crystal & system & method & remark & result \\
\hline
P21/c ZrO$_{2}$ co-doped with 12.5% Gd and 6.25% Ce on the cation sublattice, charge-compensated by vacancies on 3.12% of O sites & zero stress, one Zr$_{26}$Gd$_{4}$Ce$_{2}$O$_{62}$ special quasirandom structure (SQS) & r2SCAN+rVV10 & - & average Bader charge per Gd atom 2.21 e; average Bader charge per Zr atom 2.67 e; average Bader charge per Ce atom 2.40 e; average Bader charge per O atom -1.34 e \\
Gd-doped monoclinic ZrO$_{2}$ (P21/c) with Gd on 6.25% of cation sites and charge-compensating vacancies on 1.56% of O sites & Zr$_{30}$Gd$_{2}$O$_{63}$ SQS supercell, one configuration, matched to the polar phase's (001) plane at +1% biaxial strain, own lowest-energy orientation & r2SCAN+rVV10 & - & average Bader charge per Gd atom 2.20 e; average Bader charge per Zr atom 2.68 e; average Bader charge per O atom -1.34 e \\
polar o-Hf$_{0.5}$Zr$_{0.5}$O$_{2}$ with 6.25% of the cations replaced by Gd and 1.56% of the O sites left vacant as compensation & Hf$_{15}$Zr$_{15}$Gd$_{2}$O$_{63}$ SQS supercell, one configuration, matched to the polar phase's (001) plane at -3% biaxial strain, own lowest-energy orientation & r2SCAN+rVV10 & - & average Bader charge per Gd atom 2.19 e; average Bader charge per Hf atom 2.72 e; average Bader charge per Zr atom 2.68 e; average Bader charge per O atom -1.35 e \\
Hf$_{0.5}$Zr$_{0.5}$O$_{2}$, tetragonal, S.G. P42/nmc, cation sites 6.25% Gd and 6.25% Ta & zero stress, one Hf$_{14}$Zr$_{14}$Gd$_{2}$Ta$_{2}$O$_{64}$ special quasirandom structure (SQS) & r2SCAN+rVV10 & - & average Bader charge per Gd atom 2.23 e; average Bader charge per Hf atom 2.74 e; average Bader charge per Zr atom 2.70 e; average Bader charge per Ta atom 3.00 e; average Bader charge per O atom -1.35 e \\
tetragonal Hf$_{0.5}$Zr$_{0.5}$O$_{2}$ in P42/nmc with Gd at 6.25% and Ti at 3.12% of the cation sites and O vacancies at 1.56% of the O sites for charge neutrality & zero stress, one Zr$_{15}$Hf$_{14}$Gd$_{2}$TiO$_{63}$ special quasirandom structure (SQS) & r2SCAN+rVV10 & - & average Bader charge per Gd atom 2.22 e; average Bader charge per Hf atom 2.74 e; average Bader charge per Zr atom 2.69 e; average Bader charge per Ti atom 2.32 e; average Bader charge per O atom -1.36 e \\
Hf$_{0.5}$Zr$_{0.5}$O$_{2}$ in the polar orthorhombic Pca2_1 structure with Gd replacing 6.25% and Sc replacing 6.25% of the cations, charge-balanced by vacancies on 3.12% of the O sites & zero stress, one Hf$_{14}$Zr$_{14}$Gd$_{2}$Sc$_{2}$O$_{62}$ special quasirandom structure (SQS) & r2SCAN+rVV10 & the polar phase is strongly distorted & average Bader charge per Gd atom 2.22 e; average Bader charge per Hf atom 2.72 e; average Bader charge per Zr atom 2.68 e; average Bader charge per Sc atom 2.13 e; average Bader charge per O atom -1.36 e \\
tetragonal HfO$_{2}$ in P42/nmc with Gd at 3.12% and Sc at 3.12% of the cation sites and O vacancies at 1.56% of the O sites for charge neutrality & zero stress, one Hf$_{30}$GdScO$_{63}$ special quasirandom structure (SQS) & r2SCAN+rVV10 & the tetragonal cell is distorted, and is tetragonal only on average & average Bader charge per Gd atom 2.22 e; average Bader charge per Hf atom 2.73 e; average Bader charge per Sc atom 2.11 e; average Bader charge per O atom -1.37 e \\
Gd-doped monoclinic Hf$_{0.5}$Zr$_{0.5}$O$_{2}$ (P21/c) with Gd on 12.5% of cation sites and charge-compensating vacancies on 3.12% of O sites & Hf$_{14}$Zr$_{14}$Gd$_{4}$O$_{62}$ SQS supercell, one configuration, matched to the polar phase's (001) plane at +2% biaxial strain, own lowest-energy orientation & r2SCAN+rVV10 & - & average Bader charge per Gd atom 2.20 e; average Bader charge per Hf atom 2.71 e; average Bader charge per Zr atom 2.68 e; average Bader charge per O atom -1.36 e \\
Gd-doped monoclinic Hf$_{0.5}$Zr$_{0.5}$O$_{2}$ (P21/c) with Gd on 6.25% of cation sites and charge-compensating vacancies on 1.56% of O sites & zero stress, one Hf$_{15}$Zr$_{15}$Gd$_{2}$O$_{63}$ special quasirandom structure (SQS) & r2SCAN+rVV10 & - & average Bader charge per Gd atom 2.20 e; average Bader charge per Hf atom 2.72 e; average Bader charge per Zr atom 2.68 e; average Bader charge per O atom -1.35 e \\
Gd-doped monoclinic HfO$_{2}$ (P21/c) with Gd on 6.25% of cation sites and charge-compensating vacancies on 1.56% of O sites & Hf$_{30}$Gd$_{2}$O$_{63}$ SQS supercell, one configuration, matched to the polar phase's (001) plane at 0% biaxial strain, own lowest-energy orientation & r2SCAN+rVV10 & - & average Bader charge per Gd atom 2.20 e; average Bader charge per Hf atom 2.72 e; average Bader charge per O atom -1.36 e \\
antipolar orthorhombic (Pbca) ZrO2 with Gd on 3.12% of the cation sites and Nb on 3.12% of the cation sites & stress-free, one quasi-random Zr30GdNbO64 cell & r2SCAN+rVV10 & - & average Bader charge per Gd atom 2.21 e; average Bader charge per Zr atom 2.69 e; average Bader charge per Nb atom 2.88 e; average Bader charge per O atom -1.34 e \\
polar o-HfO$_{2}$ with 6.25% of the cations replaced by Gd and 1.56% of the O sites left vacant as compensation & zero stress, one Hf$_{30}$Gd$_{2}$O$_{63}$ special quasirandom structure (SQS) & r2SCAN+rVV10 & - & average Bader charge per Gd atom 2.20 e; average Bader charge per Hf atom 2.73 e; average Bader charge per O atom -1.37 e \\
polar o-ZrO$_{2}$ with 12.5% of the cations replaced by Gd and 3.12% of the O sites left vacant as compensation & (001) film, 0% biaxial strain, one Zr$_{28}$Gd$_{4}$O$_{62}$ SQS & r2SCAN+rVV10 & a more distorted form of the stress-free polar phase is lower & average Bader charge per Gd atom 2.22 e; average Bader charge per Zr atom 2.68 e; average Bader charge per O atom -1.35 e \\